1. C12H12N2O2 (P21/c, no. 14): r2SCAN+rVV10 G 7.5 GPa, Young's modulus 19.2 GPa, Poisson's ratio ν 0.28, ρ 1.52 g/cm3, incompressibility K 14.0 GPa, A^U 2.0
2. Pd8SnAs2 (C2/m): r²SCAN product of resistivity and electron mean free path along the least favourable axis 18.1 ×10⁻¹⁶ Ω m²
3. SiICl2 (C2/m, no. 12): r2SCAN+rVV10 energy separation ΔE to the next valence band 0.46 eV
4. CrFeRbF6 (C2, no. 5): r2SCAN+U nearest-neighbour bond length d(Cr–F) 1.91 Å, nearest-neighbour bond length d(Fe–F) 2.07 Å, nearest-neighbour bond length d(Rb–F) 2.80 Å
5. WTl4F7 (C2/m, no. 12): r2SCAN+U average atomic basin volume of thallium from Bader analysis 30.9 Å3, average atomic basin volume of tungsten from Bader analysis 14.1 Å3, average atomic basin volume of fluorine from Bader analysis 15.7 Å3
6. WLaSrBaO6 (P222, no. 16): r2SCAN+U average atomic basin volume of barium from Bader analysis 23.5 Å3, average atomic basin volume of strontium from Bader analysis 17.6 Å3, average atomic basin volume of lanthanum from Bader analysis 17.8 Å3, average atomic basin volume of tungsten from Bader analysis 9.7 Å3, average atomic basin volume of oxygen from Bader analysis 14.6 Å3
7. FeMo8 (I4/mmm, no. 139): r²SCAN Mo 4d orbital occupancy per atom 5.2, occupied Mo 4d band centre relative to E_F -2.85 eV, Fe 3d orbital occupancy per atom 6.5, occupied Fe 3d band centre relative to E_F -3.16 eV
8. SrP2S6 (C2/c): r2SCAN+rVV10 average Bader charge of Sr 1.60 e, average Bader charge of P 1.68 e, average Bader charge of S -0.83 e
9. Cs2AgF5 (P4/mmm): HSE06 highest F on-site moment magnitude within atom-centered spheres 0.11 μ_B
10. Sn2Cu9Ca (P4/mbm, no. 127): r²SCAN Im ε_inter at ħω = 0.5 eV 95, Im ε_inter at ħω = 0.75 eV 87, Im ε_inter at ħω = 1 eV 58, Im ε_inter at ħω = 1.25 eV 34, Im ε_inter at ħω = 1.5 eV 28, Im ε_inter at ħω = 2 eV 24
11. Zr8Co3Pd (C222): r²SCAN log-log slope of magnetic moment versus volume 7.18, incompressibility K 97.1 GPa
12. Re2RuBa4O12 (R-3m, no. 166): r²SCAN V_zz at the Ru nucleus -0.127 ×10²¹ V/m², asymmetry parameter η of the Ru EFG tensor 0.00, size of the Ru NMR quadrupolar coupling C_Q 1.41 MHz, Ru NQR frequency ν_NQR (highest line) 0.422 MHz, V_zz at the Re nucleus 2.22 ×10²¹ V/m², asymmetry parameter η of the Re EFG tensor 0.00